Simulation summary

We ran HSE06 on the (10-11) Fe$_2$(SeO$_3$)$_3$ surface [P6$_3$/m, #176] (top layer O, then Se, from the bulk band edges) and found that its E$_{vac}$ − E$_{CBM}$ is 4.1 eV. We ran r2SCAN+rVV10 with HSE06 band edges on fluorine at the tellurium position in AgZn$_2$InTe$_4$ [I-42m, #121] (defect formation energy minimized over growth conditions) and found that its formation energy at the VBM for charge state +1 is 1.07 eV, its formation energy at the VBM for charge state 0 is 2.16 eV and its formation energy at the VBM for charge state -1 is 2.49 eV. When the (101) K$_2$HgCl$_4$·H$_2$O surface [Pbam, #55] (top layer K, then KH) is calculated with r²SCAN, the direction-averaged surface stress (tensile positive) is 0.2 N/m. When interstitial Ge in Sr2GeO4 [P21/c] is calculated with r2SCAN with HSE06 band edges (remark: further charges may be stable), the (4+/2+) CTL above the VBM is 2.42 eV, the (4+/2+) CTL below the CBM is 3.10 eV, the (2+/0) CTL above the VBM is 3.35 eV, the (2+/0) CTL below the CBM is 2.17 eV, the (0/2-) CTL above the VBM is 4.45 eV and the (0/2-) CTL below the CBM is 1.07 eV. When the (001) FeCo$_3$Al$_2$ surface [P4/mmm, #123] (top layer Co, then Fe) is calculated with r²SCAN, the WF is 4.1 eV. We ran r2SCAN with HSE06 band edges on an aluminum monovacancy in La$_4$Al$_2$O$_9$ [P2$_1$/c, #14] (site 4e, (x, y, z) = (0.15, 0.19, 0.62), μ limit with the lowest defect E$_{form}$) and found that its formation energy at the VBM for charge state -3 is 10.65 eV. When a defect pair of magnesium at the silicon position and titanium at the silicon position in 4H-SiC [P6$_3$mc, #186] is calculated with HSE06, the E$_b$ ($\mathrm{Mg_{Si}}^{•}$ + $\mathrm{Ti_{Si}}^{×}$ → ($\mathrm{Mg_{Si}}$-$\mathrm{Ti_{Si}}$)$^{•}$, isolated defects minus complex) is -0.05 eV, the E$_b$ ($\mathrm{Mg_{Si}}^{×}$ + $\mathrm{Ti_{Si}}^{×}$ → ($\mathrm{Mg_{Si}}$-$\mathrm{Ti_{Si}}$)$^{×}$, isolated defects minus complex) is 0.10 eV, the E$_b$ ($\mathrm{Mg_{Si}}$′ + $\mathrm{Ti_{Si}}^{×}$ → ($\mathrm{Mg_{Si}}$-$\mathrm{Ti_{Si}}$)′, isolated defects minus complex) is 0.16 eV and the E$_b$ ($\mathrm{Mg_{Si}}$′′ + $\mathrm{Ti_{Si}}^{×}$ → ($\mathrm{Mg_{Si}}$-$\mathrm{Ti_{Si}}$)′′, isolated defects minus complex) is 0.21 eV. When the (001) ordered In$_{1.75}$Ga$_{0.25}$O$_3$ surface [C2/c, #15] (top layer InO$_2$, then InGaO$_2$, from the bulk band edges) is calculated with HSE06, the E$_{vac}$ − E$_{CBM}$ is 4.4 eV. We ran r2SCAN+rVV10 with HSE06 band edges on lithium at the calcium position in BaCa$_5$Te$_6$ [C2/m, #12] (2d site at (0, 0.5, 0.5)) (remark: further charges may be stable) and found that its no. of unpaired e⁻ (charge 0) is 1 and its no. of unpaired e⁻ (charge -1) is 0.00. We ran r²SCAN on the (010) Ca$_2$ZnSi$_3$ surface [Fmmm, #69] (top layer 2 Ca, then ZnSi$_3$) and found that its WF is 3.4 eV. We ran r²SCAN on diffusion of the $\mathrm{Ti_{Ga}}$-$\mathrm{V_{Ga}}$ complex in GaN [P6$_3$mc, #186] (wurtzite, charge state -2) and found that its migration barrier in the (0 0 1) plane is 2.31 eV, its maximum saddle-point energy of jumps in which the solute moves is 1.29 eV and its migration barrier ΔE$_m$ in all three dimensions (upper limit) is 2.51 eV. We ran r²SCAN on the (010) fergusonite TbNbO$_4$ surface (top layer 2 O, then Tb) and found that its outward displacement of the outermost O atoms relative to the slab centre is -0.03 Å. We ran r²SCAN on the (21-1) ordered Ge$_{0.0625}$Si$_{0.9375}$ surface [P-1, #2] (top layer GeSi$_{15}$, then GeSi$_{15}$) and found that its direction-averaged surface stress (tensile positive) is 0.4 N/m. We ran r²SCAN on the (11-1) LuYO$_3$ surface [C2, #5] (top layer O, then LuO, O and 2 Y, from the bulk band edges) and found that its ionization energy is 5.0 eV. When the (100) VPd$_6$In surface [P4/mmm, #123] (top layer VPd$_2$In, then 4 Pd) is calculated with r²SCAN, the WF is 4.4 eV. When a defect pair of boron at the silicon position and carbon at the nitrogen position in sinoite (Si$_2$N$_2$O) is calculated with r²SCAN (remark: B_Si–C_N can rearrange into a lower defect), the E$_b$ ($\mathrm{B_{Si}}^{×}$ + $\mathrm{C_{N}}^{×}$ → ($\mathrm{B_{Si}}$-$\mathrm{C_{N}}$)$^{×}$, isolated defects minus complex) is 0.58 eV, the E$_b$ ($\mathrm{B_{Si}}$′ + $\mathrm{C_{N}}^{×}$ → ($\mathrm{B_{Si}}$-$\mathrm{C_{N}}$)′, isolated defects minus complex) is 0.31 eV and the E$_b$ ($\mathrm{B_{Si}}$′ + $\mathrm{C_{N}}$′ → ($\mathrm{B_{Si}}$-$\mathrm{C_{N}}$)′′, isolated defects minus complex) is -1.08 eV. We ran r²SCAN on the (130) ordered TiGe$_{1.5}$Si$_{0.5}$ surface [C222$_1$, #20] (top layer Ti$_2$Ge$_3$Si, then Ti$_2$Ge$_3$Si) and found that its outward displacement of the outermost Ge atoms relative to the slab centre is 0.01 Å, its outward displacement of the outermost Ti atoms relative to the slab centre is -0.15 Å and its outward displacement of the outermost Si atoms relative to the slab centre is -0.16 Å. We ran r²SCAN on the (100) surface of Cs2CuF6 [I4/mmm] (ending in 2 F over Cs2CuF2) and found that its energy of filled surface states above the top of the valence band is 0.11 eV and its direction-averaged surface stress (tensile positive) is 0.1 N/m. We ran r²SCAN on a defect pair of arsenic at the germanium position and a germanium monovacancy in rutile GeO$_2$ [P4$_2$/mnm, #136] (remark: As_Ge–v_Ge can rearrange into a lower defect; v_Ge can rearrange into a lower defect) and found that its E$_b$ ($\mathrm{As_{Ge}}^{•}$ + $\mathrm{V_{Ge}}$′′′ → ($\mathrm{As_{Ge}}$-$\mathrm{V_{Ge}}$)′′, isolated defects minus complex) is 1.52 eV. We ran r2SCAN with HSE06 band edges on a beryllium antisite on the germanium site in ZnBeGe$_2$N$_4$ [I-4, #82] (Wyckoff site 2b, x = 0, y = 0, z = 0.5, at equilibrium with the host's decomposition phases) (remark: further charges may be stable) and found that its defect formation energy E^f for a mid-gap Fermi level is 2.47 eV. When Sr$_6$RhN [C2/m, #12] is calculated with r2SCAN+rVV10, the layer exfoliation energy is 47.1 meV Å⁻², the E$_{exfoliation}$ is 279 meV per atom, the monolayer density of states at the Fermi level is 0.45 per eV per atom, the monolayer work function is 2.64 eV and the monolayer total magnetic moment is 0.77 μB per formula unit. When silicon at the nitrogen position in Sr$_3$Co(CN)$_3$ [P6$_3$/m, #176] is calculated with HSE06 (remark: further charges may be stable), the (0/-) CTL above the VBM is 0.71 eV and the (0/-) CTL below the CBM is 0.97 eV. When the zirconium self-interstitial in Zr$_3$O$_3$N$_2$ [Cmcm, #63] is calculated with r2SCAN with HSE06 band edges (remark: further charges may be stable), the no. of unpaired e⁻ (charge +4) is 0.00, the no. of unpaired e⁻ (charge +3) is 1, the no. of unpaired e⁻ (charge +2) is 0.00, the no. of unpaired e⁻ (charge +1) is 1 and the no. of unpaired e⁻ (charge 0) is 0.00. We ran r2SCAN+rVV10 on the (010) olivine-type Ca$_2$SnS$_4$ surface (top layer a half-occupied layer of Ca, then S) and found that its surface formation energy is 0.7 J/m^2. When CaLaFe$_2$O$_6$ [Pmn2$_1$, #31] is calculated with r²SCAN, the magnetic moment per atom is 0.0 Bohr magnetons per atom. When the (0001) HgAs$_2$ surface [P-3m1, #164] (top layer a half-occupied layer of Hg, then As) is calculated with r2SCAN+rVV10, the E$_{cleav}$ is 45.2 meV Å⁻² and the direction-averaged surface stress (tensile positive) is -0.1 N/m. When the cesium self-interstitial in ordered Cs$_{0.4}$Rb$_{0.6}$Br [C2/m, #12] (defect formation energy minimized over growth conditions) is calculated with r2SCAN+rVV10 with HSE06 band edges, the defect formation energy E^f for a mid-gap Fermi level is -0.73 eV. When a hydrogen interstitial in CaAu$_2$O$_4$ [I4$_1$/a, #88] is calculated with DD-RSH-CAM (remark: further charges may be stable), the (+/0) CTL above the VBM is 2.80 eV and the (+/0) CTL below the CBM is 1.36 eV. We ran r²SCAN on the (001) Rb$_2$UO$_2$Cl$_4$·2H$_2$O surface [P-1, #2] (top layer OH, then ClH) and found that its surface formation energy is 0.1 J/m^2. We ran r2SCAN with HSE06 band edges on dysprosium at the barium position in BaMg$_3$TiN$_4$ [Cm, #8] (remark: further charges may be stable) and found that its number of unpaired electrons outside 4f shells in charge state +1 is 0.00 and its number of unpaired electrons outside 4f shells in charge state 0 is 1. When a lanthanum antisite on the calcium site in Ca$_2$LaNbO$_6$ [Pc, #7] (crystallographic site 2a located at 0, 0.19, 0) is calculated with r2SCAN with HSE06 band edges (remark: further charges may be stable), the FWHM at 300 K of the luminescence from hole capture by a centre of charge 0 is 0.65 eV. We ran HSE06 on the selenium self-interstitial in olivine-type Mg$_2$GeSe$_4$ (remark: further charges may be stable) and found that its (2+/0) CTL above the VBM is 0.50 eV, its (2+/0) CTL below the CBM is 1.92 eV, its (0/2-) CTL above the VBM is 2.41 eV and its (0/2-) CTL below the CBM is 0.02 eV.